Computed values

When AlSc2Y3N6 (P3m1, no. 156) (P3m1 ordered phase, 21% dissimilar pairs) is calculated with PBE, the formation energy per atom is -1.59 eV/atom.
We ran PBEsol on TiNbN2 (I41/amd) and found that its formation energy per atom is -1.59 eV/atom.